First-principles data

Within PBEsol ΔSCF on r2SCAN+rVV10 geometries, a Si atom (in F3Si; bonded to 3 F, and to O of the surface) of reacted SiF4 (split into F3Si (on Hf and O) and F (on Hf)) on fluorine-terminated m-HfO2(001) with a bridging F density of 7.6 nm⁻² (coverage 0.95 per nm²) (remark: not checked against measurements; one of several forms of this termination; the surface is metastable, as it has a lower form; other products may be lower) is found to have a core-level Si 2p3/2 binding-energy shift (relative to Si bonded to 4 F in gaseous SiF4) of -1.59 eV.